Formula, Symmetry, Case, Method, Remark, Result
a-InGaZnO4 at a low density of 4.75 g/cm³, -, "In atom (bonded to 4 O; 3.24 Å from the defect) at interstitial H (charge -1; as H on metal; nearest metals Zn at 1.6 Å, In at 2.1 Å, Zn at 2.1 Å, Ga at 3.0 Å and In at 3.2 Å)", DFT (r2SCAN), "not checked against measurements; a learned potential made the glass; usually not the lowest form at this charge; without the cell's charged background, about 0.2 eV higher per unit of positive charge; with the core hole its sign may differ", "initial-state In 1s core-level binding energy shift relative to the In average in the defect-free film 0.24 eV; In 1s binding energy shift in the initial-state approximation, relative to the same atom without the defect -0.24 eV"
α-quartz SiO2, P3221, "(Sn(Si) + C(Si)) complex, charge +1, C1 symmetry, local vibrational mode: the 2nd highest of 2", HSE06 at r2SCAN's lattice, "its lab check passed, but had no case like this", vibrational frequency in the harmonic approximation 1529 cm⁻¹